SevenNet-0 (machine-learned potential) gives BaCaCoNaN [Imma] (remark: doubtful: the cell and its end members may not have kept one structure) a formation energy referenced to the P4/mmm phases of Ba2CoNaN and Ca2CoNaN of 31.29 meV atom⁻¹.